crystal; system; theory; remark; result
bare tungsten(110); reaction TaCl5 → TaCl4* + Cl*, 1.13 nm² cell, gas at 10 Pa; transition-state theory on r²SCAN+rVV10; "this method missed its lab check on sticking probabilities; an upper limit; no saddle was found"; "log₁₀ of the net reaction rate per surface site (s⁻¹) at 150 °C, side reactions ignored 4.1; log₁₀ of the net reaction rate per surface site (s⁻¹) at 250 °C, side reactions ignored 4.1; log₁₀ of the net reaction rate per surface site (s⁻¹) at 350 °C, side reactions ignored 4.0; log₁₀ of the net reaction rate per surface site (s⁻¹) at 450 °C, side reactions ignored 4.0"
amorphous Al2O3 with 7.2 OH per nm²; "reaction O-H* + MoOCl4 → O-MoOCl3* + HCl at a full inhibitor layer of bis(dimethylamino)dimethylsilane (bound by SiMe2(NMe2)2 + H* → SiC4H12N* + C2H7N; 1.8 per nm²), 1.11 nm² cell, gas at 10 Pa"; transition-state theory on rev-vdW-DF2//r²SCAN+rVV10; "not checked against measurements; from a constrained structure, not a true saddle; one patch of a glass that a learned potential made; the products lie above the transition state; the slab has a lower form; with estimated vibrations"; "log₁₀ of the net reaction rate per surface site (s⁻¹) at 250 °C, side reactions ignored 3.4; log₁₀ of the net reaction rate per surface site (s⁻¹) at 400 °C, side reactions ignored 2.6; log₁₀ of the net reaction rate per surface site (s⁻¹) at 550 °C, side reactions ignored 2.1"
a-Ta2O5 with an OH site density of 4.7 sites/nm²; "reaction [C4H9O3P]H* + Ru(EtCp)2 → [C4H9O3P]Ru(EtCp)* + EtCpH (Ru(EtCp)2 = bis(ethylcyclopentadienyl)ruthenium) at a full inhibitor layer of butylphosphonic acid (bound by BuPO3H2 + OH* → PC4H10O3* + H2O; 4.7 per nm²), less one molecule per cell,, 1.27 nm² cell, gas at 10 Pa"; transition-state theory on optB88-vdW//r²SCAN+rVV10; "not checked against measurements; from a constrained structure, not a true saddle; one patch of a glass that a learned potential made; the reference layer relaxed to a lower form; the separated products may be too high; the slab has a lower form; with estimated vibrations"; "log₁₀ of the net reaction rate per surface site (s⁻¹) at 150 °C, side reactions ignored -14.5; log₁₀ of the net reaction rate per surface site (s⁻¹) at 250 °C, side reactions ignored -11.0; log₁₀ of the net reaction rate per surface site (s⁻¹) at 350 °C, side reactions ignored -8.6"
dried non-crystalline SiO2 featuring exposed, strained Si sites and free OH groups at an areal density of 1.4 nm⁻²; "reaction [C6H5N]H* + HfCl4 → [C6H5N]HfCl3* + HCl at a full inhibitor layer of aniline (bound by aniline → C6H6N* + H*; 1.4 per nm²), less one molecule per cell,, 1.45 nm² cell, gas at 10 Pa"; transition-state theory on r²SCAN+rVV10; "not checked against measurements; an unconfirmed saddle; one patch of a glass that a learned potential made; the slab has a lower form; with estimated vibrations"; "log₁₀ of the net reaction rate per surface site (s⁻¹) at 150 °C, side reactions ignored -9.2; log₁₀ of the net reaction rate per surface site (s⁻¹) at 250 °C, side reactions ignored -5.3; log₁₀ of the net reaction rate per surface site (s⁻¹) at 350 °C, side reactions ignored -4.3"
bare ruthenium(0001); "reaction Hf(NMe2)4 → C8H23HfN4* + H* (by C-H scission; Hf(NMe2)4 = tetrakis(dimethylamido)hafnium) at a full inhibitor layer of C6H6 (bound by C6H6 → C6H6*; 2.5 per nm²), 1.57 nm² cell, gas at 10 Pa"; transition-state theory on optB88-vdW//r²SCAN+rVV10; "not checked against measurements; assumes that the H is carried off; includes a rearrangement of the surface; the inhibitors move aside, over an unknown barrier; with estimated vibrations"; "log₁₀ of the net reaction rate per surface site (s⁻¹) at 150 °C, side reactions ignored -12.2; log₁₀ of the net reaction rate per surface site (s⁻¹) at 250 °C, side reactions ignored -11.1; log₁₀ of the net reaction rate per surface site (s⁻¹) at 350 °C, side reactions ignored -10.4"
bare TiN(100); "reaction [C5H7O2]* + HfCl4 → Cl* + [C5H7O2]HfCl3* at a full inhibitor layer of acetylacetone (enol) (bound by Hacac → C5H7O2* + ½ H2; 3.4 per nm²), 1.78 nm² cell, gas at 10 Pa"; transition-state theory on rev-vdW-DF2//r²SCAN+rVV10; "not checked against measurements; an unconfirmed saddle; other bonds change too; the product can fall back, so it assumes a further step that takes 1 s; with estimated vibrations"; "log₁₀ of the net reaction rate per surface site (s⁻¹) at 150 °C, side reactions ignored -16.5; log₁₀ of the net reaction rate per surface site (s⁻¹) at 250 °C, side reactions ignored -15.9; log₁₀ of the net reaction rate per surface site (s⁻¹) at 350 °C, side reactions ignored -15.4"
amorphous Si3N4 surface with 4.3 NH2 nm⁻² and 4.3 NH nm⁻²; "reaction Mo(CO)6 → Mo(CO)5* + CO at a full inhibitor layer of HCOOH (bound by HCOOH + NH2* → CHO2* + NH3; 4.3 per nm²), 1.16 nm² cell, gas at 10 Pa"; transition-state theory on HSE06-D3(BJ)//r²SCAN+rVV10; "not checked against measurements; an unconfirmed saddle; its edge-sharing tetrahedra may be unusually reactive; one patch of a glass that a learned potential made; the separated products may be too high; the slab has a lower form; with estimated vibrations"; "log₁₀ of the net reaction rate per surface site (s⁻¹) at 150 °C, side reactions ignored -9.3; log₁₀ of the net reaction rate per surface site (s⁻¹) at 250 °C, side reactions ignored -7.5; log₁₀ of the net reaction rate per surface site (s⁻¹) at 350 °C, side reactions ignored -6.3"
bare copper(111); "reaction Hf(NEtMe)4 → Hf(NEtMe)3* + NEtMe* (Hf(NEtMe)4 = tetrakis(ethylmethylamido)hafnium) at a full inhibitor layer of 3-hexyne (bound by hexyne → C6H9* + ½ H2; 2.7 per nm²), less one molecule per cell,, 1.48 nm² cell, gas at 10 Pa"; transition-state theory on optB88-vdW//r²SCAN+rVV10; "not checked against measurements; the inhibitors move aside, over an unknown barrier; the product can fall back, so it assumes a further step that takes 1 s; with estimated vibrations"; "log₁₀ of the net reaction rate per surface site (s⁻¹) at 150 °C, side reactions ignored -19.1; log₁₀ of the net reaction rate per surface site (s⁻¹) at 250 °C, side reactions ignored -18.7; log₁₀ of the net reaction rate per surface site (s⁻¹) at 350 °C, side reactions ignored -18.3"
wurtzite CoO(0001) with 5.7 bridging OH per nm² (a model of cobalt's native oxide); "reaction Ru(EtCp)2 → C14H17Ru* + H* (by C-H scission, and then H2O leaves to the gas, taking the surface's OH with it; Ru(EtCp)2 = bis(ethylcyclopentadienyl)ruthenium), 1.40 nm² cell, gas at 10 Pa"; transition-state theory on rev-vdW-DF2//r²SCAN+rVV10; "this method missed its lab check on sticking probabilities; an approximate top, which may be no true saddle; an upper limit; other bonds change too; this method nearly closes the oxide's gap"; "log₁₀ of the net reaction rate per surface site (s⁻¹) at 150 °C, side reactions ignored -1.8; log₁₀ of the net reaction rate per surface site (s⁻¹) at 250 °C, side reactions ignored -1.0; log₁₀ of the net reaction rate per surface site (s⁻¹) at 350 °C, side reactions ignored -0.6; log₁₀ of the net reaction rate per surface site (s⁻¹) at 450 °C, side reactions ignored -0.4"
amorphous HfO2 with 6.7 OH per nm²; "reaction O-H* + HfCp(NMe2)3 → O-Hf(C5H5)(NMe2)2* + HNMe2 (HfCp(NMe2)3 = (cyclopentadienyl)tris(dimethylamido)hafnium) at a full inhibitor layer of butylphosphonic acid (bound by BuPO3H2 + OH* → PC4H10O3* + H2O; 3.3 per nm²), less one molecule per cell,, 1.19 nm² cell, gas at 10 Pa"; transition-state theory on HSE06-D3(BJ)//r²SCAN+rVV10; "not checked against measurements; from a constrained structure, not a true saddle; one patch of a glass that a learned potential made; with estimated vibrations"; "log₁₀ of the net reaction rate per surface site (s⁻¹) at 150 °C, side reactions ignored 4.1; log₁₀ of the net reaction rate per surface site (s⁻¹) at 250 °C, side reactions ignored 2.9; log₁₀ of the net reaction rate per surface site (s⁻¹) at 350 °C, side reactions ignored 1.2"
Cu2O(100) with 5.6 bridging OH per nm² (a model of copper's native oxide); reaction O-H* + HfCpCl3 → O-HfCl3* + CpH (HfCpCl3 = trichloro(cyclopentadienyl)hafnium), 1.43 nm² cell, gas at 10 Pa; transition-state theory on optB88-vdW//r²SCAN+rVV10; "r2SCAN+rVV10 missed its lab check on sticking probabilities; includes a rearrangement of the surface; with estimated vibrations"; "log₁₀ of the net reaction rate per surface site (s⁻¹) at 150 °C, side reactions ignored 2.7; log₁₀ of the net reaction rate per surface site (s⁻¹) at 250 °C, side reactions ignored 2.0; log₁₀ of the net reaction rate per surface site (s⁻¹) at 350 °C, side reactions ignored 1.4; log₁₀ of the net reaction rate per surface site (s⁻¹) at 450 °C, side reactions ignored 1.0"
amorphous MoO3 with 4.1 OH/nm² (model of the native oxide on Mo); reaction MoO2Cl2 → MoO2Cl* + Cl*, 1.46 nm² cell, gas at 10 Pa; transition-state theory on optB88-vdW//r²SCAN+rVV10; "r2SCAN+rVV10 missed its lab check on sticking probabilities; a lower path may exist; from a constrained structure, not a true saddle; one patch of a glass that a learned potential made; the product can fall back, so it assumes a further step that takes 1 s; the product isn't quite the equation's; with estimated vibrations"; "log₁₀ of the net reaction rate per surface site (s⁻¹) at 150 °C, side reactions ignored -7.4; log₁₀ of the net reaction rate per surface site (s⁻¹) at 250 °C, side reactions ignored -8.6; log₁₀ of the net reaction rate per surface site (s⁻¹) at 350 °C, side reactions ignored -9.4; log₁₀ of the net reaction rate per surface site (s⁻¹) at 450 °C, side reactions ignored -9.9"